Zr3GeO8 (I-42m); r2SCAN meta-GGA (remark: without LO-TO splitting); highest zone-center phonon: 763 cm-1
Zr2VIn3 (R-3m), on the lattice of Zr2VAl3; PET-OMat-S (machine-learned potential) (remark: without LO-TO splitting); highest zone-center phonon: 413 cm-1
CaAu3SnGe (P-6m2); N12-SX; calculated band gap: 0.0 eV
KLiBeTe2 (P3m1); r2SCAN meta-GGA; hole mass (harmonic mean over directions): 0.518 m_e
MgAu2Ga (P4/mmm); PET-OMat-S (machine-learned potential); elastic constant C44: 19.39 GPa; Poisson's ratio (Hill average): 0.418; longitudinal speed of sound in a polycrystal: 3.011 km/s; transverse speed of sound in a polycrystal: 1.132 km/s; elastic Debye temperature: 146.9 K
In3NP2 (Imm2); DFT (PBEsol) (remark: without LO-TO splitting); highest zone-center phonon: 503 cm-1
SrCoSi (P4/nmm); DFT (PBEsol) (remark: without LO-TO splitting); highest zone-center phonon: 399 cm-1
TiNbC2 (R-3m); r2SCAN-L; formation energy: -0.9 eV/atom
HfGe3O8 (P2/m); DFT (PBEsol) (remark: without LO-TO splitting); highest zone-center phonon: 809 cm-1
BeZnGe2N4 (I-4), at 4.5 GPa; r2SCAN meta-GGA; static dielectric constant: 9
Sc4Ag4AlGa3 (Imm2); DFT (PBEsol); volume: 18 Å³/atom
IrRh7 (Fm-3m); DFT-LDA; volume: 13 Å³/atom